Simulation summary

orthorhombic Al1 As1 Ga2 N2 in Imm2, No. 44 / MACE-MPA-0 (machine-learned potential) (remark: doubtful: it relaxed to a cell whose proportions differ from the given one's by over 8%) / atomic volume: 14.7 Å³ per atom